Calculated properties

compound; case; theory; remark; result
interstitial H near the interface of SiO2 on Si(001) under 1.5% biaxial compression; 8.3 Å into the Si from interface 1, bonded to 2 Si at charge +1, bonded to 1 Si at charge -1; DFT (r2SCAN); "one site in one model; the same calculation in HSE06 missed its lab check"; effective correlation energy U for defect charge q = 0 -0.08 eV
O₂ interstitial in amorphous In-Zn oxide with a cation ratio of In:Zn = 2:1; site beside a cavity, triplet O₂ when q = 0, no metal–O bond at either end; DD-PBE0; "a learned potential made the glass; not checked against measurements, and a related check on crystals missed; one site in one model"; effective electron–electron correlation energy U 0.23 eV
H_i near the interface of Al₀.₂₅Ga₀.₇₅N grown pseudomorphically on GaN(0001); 5.0 Å into the Al0.25Ga0.75N from interface 1, the Ga face, (0001), of GaN against Al0.25Ga0.75N, bonded to 1 Ga + 1 N at charge +1, bonded to 1 Al + 2 Ga at charge -1; DFT (r2SCAN); "one site in one model; the same calculation in HSE06 missed its lab check"; effective correlation energy U for defect charge q = 0 -1.55 eV
substitutional N at the O site in a-InGaZnO with In:Ga:Zn = 2:1:2; on a host O site, original nearest neighbours Zn (1.93 Å), Zn (1.93 Å), In (2.16 Å) and In (2.22 Å); HSE06 (relaxed in HSE06); "a learned potential made the glass; not checked against measurements, and a related check on crystals missed; one site in one model"; effective electron–electron correlation energy U -0.14 eV
substitutional nitrogen impurity (N_O) in amorphous InGaZnO₄; threefold O site in the pristine host, with Ga at 1.82 Å, Zn at 2.01 Å and In at 2.11 Å; HISS; "a learned potential made the glass; not checked against measurements, and a related check on crystals missed; a single hole may be bound too weakly; one site in one model"; effective electron–electron correlation energy U -0.33 eV
interstitial O near the interface of amorphous Al2O3 on amorphous InGa3Zn2O8; 1.6 Å into the amorphous InGa3Zn2O8 from interface 2, bonded to 1 O at charge +2, bonded to 2 Ga + 1 Zn at charge -2; TASK; "one site in one model; includes a wider rearrangement of the stack; not converged with the cell's size; the same calculation in HSE06 missed its lab check"; effective correlation energy U for defect charge q = +1 0.17 eV
peroxide state of self-trapped holes (charge +2) in amorphous In-Zn oxide with cation ratio In:Zn = 1:3; within a few Å of an O site at E_V, original Zn–O bond distances 1.90/1.92/2.01/2.06 Å; HSE06 (relaxed in HSE06); "a learned potential made the glass; not checked against measurements, and a related check on crystals missed; one site in one model"; effective electron–electron correlation energy U -0.93 eV
O interstitial near the amorphous HfO₂/amorphous SiO₂ interface; 2.2 Å into the amorphous SiO2 from interface 2, bonded to 1 O + 1 Si at charge 0, bonded to 1 Hf + 1 Si at charge -2; TASK; "one site in one model; includes a wider rearrangement of the stack; the defect moves or rebonds away from this site; not converged with the cell's size; the same calculation in HSE06 missed its lab check"; effective correlation energy U for defect charge q = -1 0.16 eV
substitutional N at the O site in a-InGaZnO with In:Ga:Zn = 1:1:4; threefold O site in the pristine host, with Ga at 1.83 Å, Zn at 1.98 Å and In at 2.05 Å; HSE06 (relaxed in HSE06); "a learned potential made the glass; not checked against measurements, and a related check on crystals missed; one site in one model"; effective electron–electron correlation energy U 0.13 eV
oxygen vacancy near the a-Al₂O₃/a-InGaZnO₄ interface; at a depth of 5.1 Å in amorphous Al₂O₃ from interface 2, 3-fold coordinated by Al; HISS; "one site in one model; includes a wider rearrangement of the stack; not converged with the cell's size; a lower structure may be missing; the same calculation in HSE06 missed its lab check"; effective correlation energy U for defect charge q = +1 -1.73 eV
V_O near the interfaces of a HfO₂/SiO₂ bilayer on Si(110); 0.6 Å into the amorphous SiO2 from interface 2, the first interface of SiO2 with HfO2, at a site bonded to 2 Hf + 1 Si; hybrid DFT (HSE06); "one site in one model; not converged with the cell's size; this method missed its lab check"; effective correlation energy U for defect charge q = +1 -0.82 eV
an O vacancy near the interface of SiO2 on 4H-SiC(11-20); 2.2 Å into the amorphous SiO2 from interface 2, at a site bonded to 2 Si; TASK; "one site in one model; not converged with the cell's size; the same calculation in HSE06 missed its lab check"; effective correlation energy U for defect charge q = +1 -2.13 eV
interstitial O near the interface of amorphous HfO2 on amorphous InGaZnO4; 1.8 Å into the amorphous HfO2 from interface 1, bonded to 3 Hf at charge +2, bonded to 1 Ga + 2 Hf + 1 In at charge -2; hybrid DFT (HSE06); "one site in one model; the defect moves or rebonds away from this site; not converged with the cell's size; this method missed its lab check"; effective correlation energy U for defect charge q = +1 -0.95 eV
peroxide state of self-trapped holes (charge +2) in amorphous In-Ga oxide with cation ratio In:Ga = 1:2; on atoms up to a few Å from a valence-band-edge O atom initially bound to Ga (1.84 Å), Ga (1.88 Å) and Ga (1.96 Å); DFT (r2SCAN); "a learned potential made the glass; not checked against measurements, and a related check on crystals missed; a single hole may be bound too weakly; one site in one model"; effective electron–electron correlation energy U -0.21 eV
an O vacancy near the interface of amorphous HfO2 on monolayer MoS2; 4.2 Å into the amorphous HfO2 from interface 1, at a site bonded to 3 Hf; HSE06+D3(BJ); "one site in one model; a lower structure may be missing; this method missed its lab check"; effective correlation energy U for defect charge q = +1 -0.03 eV
H interstitial (H_i) near the interface, o-Hf₀.₅Zr₀.₅O₂(100) on a-SiO₂; 4.1 Å into the orthorhombic Hf0.5Zr0.5O2 from interface 1, bonded to 1 O at charge +1, bonded to 1 Hf + 1 Zr at charge -1; hybrid DFT (HSE06); "one site in one model; the H stays a proton, with its electrons on the stack's own atoms; this method missed its lab check"; effective correlation energy U for defect charge q = 0 -2.54 eV